Calculated properties

Eu2Cs2PAs [#99] by DFT-PBEsol => reflectance at 589 nm 27.76 %, refractive index at 589 nm 3.098, extinction coefficient at 589 nm 0.599, refractive index at 193 nm 1.078, extinction coefficient at 193 nm 1.145
Al2F3 [C2/m] by DFT-PBEsol => reflectance at 589 nm 9.599 %, refractive index at 589 nm 1.704, extinction coefficient at 589 nm 0.478, refractive index at 193 nm 1.695, extinction coefficient at 193 nm 0.671
Pt3NiSi8 [#221], (110) in-plane biaxial strain of -1.2% by DFT-PBEsol => reflectance at 589 nm 44.43 %, extinction coefficient at 193 nm 2.279
AlIrZrBe [#111] by DFT-PBEsol => reflectance at 589 nm 50.12 %, refractive index at 589 nm 4.310, extinction coefficient at 589 nm 2.523, refractive index at 193 nm 1.654, extinction coefficient at 193 nm 2.642